DFT results

CsPbI3 [Cmcm], -0.8% biaxial strain in the (001) plane / hybrid DFT (HSE06) / calculated smallest direct gap: 3.152 eV / median photon energy of the optical transitions: 5.484 eV
TiPt2S3Se3 [P3m1], +0.8% biaxial strain in the (0001) plane / r2SCAN+D3(BJ) / V/N: 20.6 Å³ per atom